{"formula": "I adsorbed on clean Si(111)-2×2 (adatom and rest-atom structure), 7.8 atoms/nm²", "case": "reaction HI(g) → I(surface) + 1/2 H2(g), A = 1.53 nm² per surface cell", "xc": "RPBE//r2SCAN+rVV10", "remark": "r2SCAN+rVV10 missed its lab check on metals; a rebuilt layer, which a real surface needn't reach", "cumulative average reaction energy up to this coverage, starting from zero [eV]": -1.02}
{"formula": "(0001)-oriented beta-Si3N4 with surface concentrations of 6.0 NH2/nm2 and 6.0 NH/nm2", "case": "reaction N-SiF3* + NH3 → N-SiF2(NH2)* + HF (co-reactant's ligand exchange; following N-H* + SiF4 → N-SiF3* + HF; the grafted Si is bonded to one NH of the surface), lateral cell size 1.50 nm²", "xc": "transition-state theory on rev-vdW-DF2//r2SCAN+rVV10", "remark": "r2SCAN+rVV10 missed its lab check on barriers; the products lie above the transition state", "log10(r/s⁻¹) per free site from the gas at 1 Torr and 100 °C": -2.3, "log10(r/s⁻¹) per free site from the gas at 1 Torr and 200 °C": -1.6, "log10(r/s⁻¹) per free site from the gas at 1 Torr and 300 °C": -1.1, "log10(r/s⁻¹) per free site from the gas at 1 Torr and 400 °C": -0.7, "lg(k/s⁻¹) for passage over the barrier from the adsorbed state at 100 °C": 4.3, "lg(k/s⁻¹) for passage over the barrier from the adsorbed state at 200 °C": 6.1}
{"formula": "OH-functionalized amorphous InGaZnO4 (6.9 groups/nm²)", "case": "reaction O-H* + GaEt3 → O-GaEt2* + C2H6 (first ligand exchange), lateral cell size 1.16 nm²", "xc": "r2SCAN+rVV10", "remark": "one patch of a glass that a learned potential made", "zero-point vibrational energy (ZPVE) correction to the barrier from the adsorbed state [eV]": -0.11, "ΔZPE‡ relative to the separated reactants [eV]": -0.10, "zero-point correction to the adsorption energy of the unreacted molecule [eV]": 0.00, "vibrational zero-point energy of the separated products relative to the separated reactants [eV]": 0.03}
{"formula": "SiO2/4H-SiC (polar faces)", "case": "Si atom (bonded to 3 O at 1.63 to 1.64 Å and 1 Si at 2.41 Å; 1.4 Å from the defect's centre; 2.6 Å into the amorphous SiO2 from the interface at the Si face (0001) of 4H-SiC) at an O vacancy (charge 0; 2.7 Å into the amorphous SiO2 from the interface at the Si face (0001) of 4H-SiC) in a stack", "xc": "PBEsol ΔSCF on HSE06 geometries", "remark": "atoms' shifts narrowly missed their lab check; one small model of the interface; the frozen core made Si's shifts 12% too large in test molecules", "Si 2p core-level shift relative to the same atom in the defect-free structure [eV]": -0.61, "initial-state component of the Si 2p CLS vs. the same atom in the defect-free cell [eV]": -0.18, "final-state contribution to the Si 2p core-level shift relative to the same atom without the defect [eV]": -0.43}
{"formula": "reaction IrCl3* + Zn* → IrCl2* + ZnCl* on Ir(111) precovered with 15.5 Zn per nm²", "case": "lateral cell area: 1.03 nm²", "xc": "rev-vdW-DF2", "remark": "this method missed its lab check on clean surfaces' barriers; it may split as it lands; the path may rise further; the barrier may be too low, as DFT didn't follow the whole path; only an estimate, as no saddle converged; the top lies below the separated reactants or products", "activation barrier with respect to the separately adsorbed reactants [eV]": -0.69}
{"formula": "O diffusion into the Si-terminated C54-TiSi2(111) surface", "case": "axes a < b < c, the most weakly bound atom of an adsorbed layer of 4.4 O atoms/nm² (3 per cell), with the others left on the surface, from its most stable site up to 2.15 Å deep to that 2.15 to 4.3 Å deep", "xc": "BEEF-vdW on rescaled rev-vdW-DF2 geometries", "remark": "not checked against measurements; the clean surface is partly reconstructed; metastable, as a structure with a displaced host atom lies lower; not the effective barrier, as the route passes a lower minimum that would trap the atom", "E_TS − E_IS without zero-point energy [eV]": 1.39}
{"formula": "adsorbed N2O on rutile TiO2(110) after chlorination to 2.6 terminal plus 2.6 bridging Cl per nm²", "case": "non-dissociative adsorption, θ = 0.87 nm⁻²", "xc": "ωB97M-V//r2SCAN+rVV10", "remark": "not checked against measurements; depends on the slab's thickness", "adsorption energy (negative if bound) [eV]": -0.59}
{"formula": "O-vacancy defect near the Hf0.5Zr0.5O2(100) (orthorhombic)/Al2O3 (amorphous) interface", "case": "0.7 angstroms inside the Al2O3 (amorphous) from interface 1", "xc": "HISS", "remark": "one site in one model; the same calculation in HSE06 missed its lab check", "Fermi energy, from the orthorhombic Hf0.5Zr0.5O2 VBM, at which charge states +1 and 0 are equally stable [eV]": 5.52}
{"formula": "a-InGaZnO (In:Ga:Zn = 2:1:2)", "case": "O atom (bonded to 1 In, 1 Ga and 1 Zn; 3.54 Å from the defect) at interstitial H (charge +1; as a hydroxyl; nearest metals In at 2.5 Å, In at 2.5 Å, In at 2.7 Å, Zn at 3.0 Å and In at 3.3 Å)", "xc": "DFT (r2SCAN)", "remark": "not checked against measurements; a learned potential made the glass; without the cell's charged background, about 0.2 eV higher per unit of positive charge; with the core hole its sign may differ", "O 1s binding energy shift in the initial-state approximation, relative to the O mean in the pristine film [eV]": -0.04, "initial-state ΔBE(O 1s) vs. the same atom without the defect [eV]": 0.03}
{"formula": "fluorinated m-HfO2(-111) (18.3 F/nm²)", "case": "one impact of a neutral 25 eV Kr atom, normally incident, aimed 1.14 Å from F at height 1.0 Å and 1.30 Å from Hf at depth 0.5 Å, substrate temperature 0 K, depths relative to the highest substrate atom, negative above it", "xc": "r2SCAN molecular dynamics", "remark": "one trajectory, not a mean", "depth of the impinging particle after 1.3 fs of simulation time [Å]": -4.13, "depth of the impinging particle after 9.8 fs of simulation time [Å]": -3.48, "depth of the impinging particle after 18.4 fs of simulation time [Å]": -2.84, "depth of the impinging particle after 27.1 fs of simulation time [Å]": -2.22, "depth of the impinging particle after 38.7 fs of simulation time [Å]": -1.52, "depth of the impinging particle after 52.8 fs of simulation time [Å]": -0.87}
{"formula": "alpha-Al2O3", "case": "F-Zr pair (F_O–Zr_Al), energetically preferred configuration in each charge state", "xc": "DD-r2SCAN", "remark": "not checked against measurements", "relaxation volume for q = +1, E_F at the VBM [Å³]": 13.1, "relaxation volume in charge state +1 with the Fermi level at the conduction band minimum [Å³]": 21.2}
{"formula": "In-Ga-O in the amorphous phase (In:Ga at. ratio 2:1)", "case": "Ga atom (bonded to 4 O at 1.82 to 1.94 Å) (the lower in coupling of 2 such), quenched sample no. 5, free of defects", "xc": "DFT (r2SCAN)", "remark": "such values missed their lab check; a learned potential made the glass", "gallium-71 quadrupolar coupling C_Q [MHz]": 14.0, "quadrupole asymmetry parameter η": 0.38}
{"formula": "NiCp(NO) adsorbed on Al/Ni-terminated NiAl(110) precovered with 3.0 (Cp) per nm²", "case": "1.64 nm² cell", "xc": "r2SCAN+rVV10//rev-vdW-DF2", "remark": "the same calculation in rev-vdW-DF2 missed its lab check on clean surfaces; the clean surface's cell may differ in width", "adsorption energy relative to that on the clean surface (positive = destabilized) [eV]": 0.55}
{"formula": "aqueous conversion of [Mo(C4H4O6)(H2O)3]⁺ (octahedral, quartet, ligand bound by 1 alcohol OH and 2 carboxyl O, protonated at alcohol O and coordinated alcohol O) to [Mo(C4H5O6)(OH)(H2O)4]⁺ (octahedral, quartet, ligand bound by 1 carboxyl O, protonated at alcohol O ×2 and carboxyl O)", "case": "balanced by liquid water; ligand, in any protonation state: L-tartrate", "xc": "ωB97M-V/SMD//B3LYP-D4 with no outer waters", "remark": "not checked against measurements", "standard-state Gibbs free energy change (25 °C) [kJ/mol]": 29.6}
{"formula": "a-InGaZnO (In:Ga:Zn = 3:1:2)", "case": "hydroxyl's O at interstitial H (charge +1)", "xc": "HSE06 ΔSCF on r2SCAN geometries", "remark": "a learned potential made the glass; without the cell's charged background, about 0.2 eV higher per unit of positive charge; some sites aren't minima in HSE06; some sites include a lasting rearrangement of the glass", "O 1s core-level shift (CLS) averaged over 29 sites and referenced to the mean O binding energy in the defect-free film [eV]": 1.48, "shift in O 1s core-electron binding energy (ΔCEBE) from the O average of the film without defects, minimum of 29 sites [eV]": 0.74, "O 1s BE shift vs. the defect-free film's O mean (highest of 29 sites) [eV]": 2.10, "mean core-level binding-energy shift ΔE_B of O 1s (9 sites bonded to 2 In and 1 Zn, zero at the O average of the defect-free film) [eV]": 1.54, "ΔE_B(O 1s) relative to the O average in the defect-free film (mean of the 6 sites coordinated to 3 In) [eV]": 1.57}
{"formula": "α-quartz SiO2", "case": "S-Zr pair (S_O–Zr_Si), charge +3, C1 symmetry, local vibrational mode: the only one, mainly a stretch of O-S, in a phonon gap", "xc": "DFT (r2SCAN)", "remark": "may lie within the host's longitudinal optical band", "normalized kinetic energy distribution (KED) weight in the mode for a neighboring O atom 1.60 Å away from the defect's S": 0.61, "KE(defect S)/KE(mode)": 0.23, "vibration angle of the defect's S atom with respect to the c-axis [°]": 18}
{"formula": "a-InGaZnO (In:Ga:Zn = 1:4:1)", "case": "O atom (bonded to 1 Ga and 2 Zn; 2.90 Å from the defect) at an O vacancy holding one H (charge +1; as H on metal; the missing O was bonded to 1 In and 2 Ga; nearest metals Ga at 1.8 Å, Ga at 1.9 Å, In at 2.4 Å, Ga at 3.2 Å and Ga at 3.5 Å)", "xc": "HSE06 on r2SCAN geometries", "remark": "such values missed their lab check; a learned potential made the glass", "nuclear quadrupole coupling constant C_Q of ¹⁷O [MHz]": 5.54}
{"formula": "Ti2N", "sg": "P42/mnm", "case": "V migration by the vacancy mechanism, on Ti's site, paired with a vacancy of Ti", "xc": "PBEsol on r2SCAN geometries", "remark": "the same calculation in r2SCAN missed its lab check", "E_a for diffusion at constant c_v [eV]": 2.77}
{"formula": "a-InGaZnO (In:Ga:Zn = 3:2:1)", "case": "O atom (neighbours Ga at 1.85 Å (which has 4 O), Zn at 1.95 Å (4 O), In at 2.23 Å (5 O); 2.53 Å from the defect) at interstitial H (charge -1; as H on metal; nearest metals In at 1.8 Å, Zn at 2.1 Å, Ga at 2.7 Å, Zn at 3.1 Å and Ga at 3.5 Å)", "xc": "LAK ΔSCF on r2SCAN geometries", "remark": "not checked against measurements; a learned potential made the glass; usually not the lowest form at this charge; without the cell's charged background, about 0.2 eV higher per unit of positive charge", "O 1s binding energy relative to the average for oxygen in the defect-free film [eV]": -0.37}
{"formula": "zinc-blende AlP", "sg": "F-43m", "case": "Cr on Al's site, charge +1, 2 unpaired electrons, no free-carrier scattering, 1e20 defects/cm³", "xc": "HSE06 (partly with r2SCAN force constants) + T-matrix and Boltzmann transport", "remark": "the same calculation in r2SCAN missed its lab check on dopants that give free carriers; the defect's scattering is probably a little low; leaves out scattering by the defect's spin or reorientation", "relative lowering of the 300 K lattice thermal conductivity [%]": 39, "1/κ_defective − 1/κ_pristine at 300 K [m K/kW]": 6.2}
{"formula": "cubic C", "sg": "Fd-3m", "case": "C interstitial at the interstitial-type Frank partial dislocation, Burgers vector 1/3⟨111⟩, line along ⟨110⟩, fault plane (111), core structure: 5/7 ring, with every atom fourfold, one defect per 10.1 Å of line", "xc": "DFT (r2SCAN)", "defect-induced volume change upon relaxation in the bulk, charge 0 [Å³]": 10.9}
{"formula": "europium-doped HfO2 in the polar Pca2_1 phase, Eu on 12.5% of cation sites with compensating V_O on 3.12% of O sites", "case": "stress-free cell, one SQS of composition Hf28Eu4O62, uniform +P to -P reversal, polar ↔ spacer layers", "xc": "r2SCAN+rVV10", "remark": "this method missed its lab check; real films switch at far lower fields", "intrinsic coercive field from the maximum slope of the switching path, forward [MV/cm]": 10.1, "homogeneous-switching coercive field from the path's steepest slope, backward [MV/cm]": 2.3}
{"formula": "monoclinic ZrO2", "case": "La-Nb pair (La_Zr–Nb_Zr), charge +1, spin 1/2, about C1 symmetry, nucleus: Nb with 7 O at 1.87 to 2.30 Å, part of the defect, 4.65 Å from the atom with the most spin", "xc": "r2SCAN on HSE06 geometries", "remark": "a lower, rearranged state exists", "spin density integrated over the atom's Voronoi cell [electrons]": 0.000}
{"formula": "zinc-blende GaP", "sg": "F-43m", "case": "Cr on Ga's site, charge -1, 4 unpaired electrons, no free-carrier scattering, 1e20 defects/cm³", "xc": "HSE06 (partly with r2SCAN force constants) + T-matrix and Boltzmann transport", "remark": "the same calculation in r2SCAN missed its lab check on dopants that give free carriers; leaves out scattering by the defect's spin or reorientation; rough, as its electronic state depends on the k-points", "mean rate of pure mass-difference scattering of phonons by defects at 0.5 THz [ns⁻¹]": 0.00057, "mean rate of pure mass-difference scattering of phonons by defects at 1 THz [ns⁻¹]": 0.010, "mean rate of pure mass-difference scattering of phonons by defects at 1.5 THz [ns⁻¹]": 0.060, "mean rate of pure mass-difference scattering of phonons by defects at 2 THz [ns⁻¹]": 0.26, "mean rate of pure mass-difference scattering of phonons by defects at 3 THz [ns⁻¹]": 3.7}
{"formula": "reaction Ni(CH2CHCH2)2* → Ni(CH2CHCH2)(CH2CCH2)* + H* on Ni-terminated δ-Ni2Si(100) (axes b < a < c) precovered with 7.6 H per nm²", "case": "lateral cell area: 1.05 nm²", "xc": "rev-vdW-DF2", "remark": "this method missed its lab check on clean surfaces' barriers; the layer rearranges into a higher form than its reference, and a lower one may exist; the barrier may be too low, as DFT didn't follow the whole path; it binds differently on the clean surface", "coverage-induced shift of the transition-state energy from its clean-surface value, both relative to the gas phase [eV]": 0.69}
{"formula": "amorphous Al2O3 film on amorphous In3GaZn2O8", "case": "Zn atom (bonded to 4 O at 1.91 to 2.00 Å; 2.4 Å from the defect's centre; 6.6 Å into the amorphous In3GaZn2O8 from the interface) at interstitial H (charge +1; 6.8 Å into the amorphous In3GaZn2O8 from the interface) in a stack", "xc": "HSE06 ΔSCF", "remark": "atoms' shifts narrowly missed their lab check; one small model of the interface", "Zn 2p core-level shift relative to the same atom in the defect-free structure [eV]": 0.83}
{"formula": "cubic Y2O3", "sg": "Ia-3", "case": "Al on Y's site next to a vacancy of O, charge -1, spin 1/2, on the Y site with 6 O at a mean 2.28 Å, about C1 symmetry, nucleus: Y with 5 O at 2.15 to 2.37 Å, 3.62 Å from the atom with the most spin", "xc": "DD-PBE0 on HSE06 geometries", "spin density integrated over the atom's Voronoi cell [electrons]": 0.089}
{"formula": "bare TiN(100)", "case": "one impact of a neutral 25 eV Ar atom, incident along the normal, on a line that passes 1.08 Å from N at the top and 1.12 Å from Ti 0.2 Å below the top, slab at 0 K, depths below the host's highest atom, negative above it", "xc": "r2SCAN molecular dynamics", "remark": "one trajectory, not a mean", "kinetic energy of the substrate at t = 199.2 fs [eV]": 7.60, "kinetic energy of the substrate at t = 282.6 fs [eV]": 7.54}
{"formula": "amorphous In-Ga-Zn oxide (In:Ga:Zn = 2:3:1)", "case": "O atom (of a hydroxyl; neighbours Ga at 1.88 Å (which has 5 O), In at 2.21 Å (6 O); H at 0.971 Å; 0.97 Å from the defect) at interstitial H (charge +1; as a hydroxyl; nearest metals Ga at 2.4 Å, In at 2.4 Å, Zn at 2.5 Å, Ga at 2.6 Å and Ga at 2.9 Å), 1 eV broadening, energy scale calibrated to ZnO's measured peak", "xc": "LAK with a full core hole on r2SCAN geometries", "remark": "such values missed their lab check; a learned potential made the glass", "oxygen K-edge XAS onset (0.25 Mb cross-section threshold) [eV]": 533.78, "centroid energy of the O K-edge absorption spectrum between 528 and 548 eV [eV]": 539.40, "O K-edge XAS peak position (1st of 3 peaks) [eV]": 536.4, "position of the 2nd of 3 oxygen K-edge absorption peaks [eV]": 539.4, "energy of the 3rd of 3 peaks in the O K-edge XAS spectrum [eV]": 543.4}
{"formula": "elementary step SiHF2* → SiF2* + H* at the Si/Ti-terminated (0001) surface of Ti5Si3", "xc": "rev-vdW-DF2", "remark": "the program warned about an electronic state", "length of the breaking Si-H bond in the transition state [Å]": 2.17, "magnitude of the imaginary frequency at the transition state in the rigid-slab approximation [cm^-1]": 585, "net adsorbate charge at the transition state from Bader analysis [e]": -1.21, "ZPE correction to the forward barrier [eV]": -0.06}
{"formula": "MgO", "sg": "Fm-3m", "case": "Ti on Mg's site next to a vacancy of O, charge +1, spin 1/2, about C2v symmetry, nucleus: O with 5 Mg at 2.11 to 2.12 Å and 1 Ti at 2.13 Å, 2.13 Å from the atom with the most spin", "xc": "r2SCAN on HSE06 geometries", "remark": "in a test radical the isotropic part was over 25% off the all-electron value", "isotropic hyperfine parameter a for ¹⁷O [MHz]": -5.48, "axial component of the ¹⁷O hyperfine tensor, (A∥ − A_iso)/2 [MHz]": -2.90}
{"formula": "cubic RuSi", "sg": "Pm-3m", "case": "substitutional Rh on the Ru site, chemical potentials bounded by the elemental phases or spontaneous vacancy formation, competing compounds not considered", "xc": "PBEsol on r2SCAN geometries", "remark": "not checked against measurements", "heat of solution of bulk rhodium at the Ru-rich limit [eV]": -0.32, "heat of solution of bulk rhodium at the Si-rich limit [eV]": -1.24}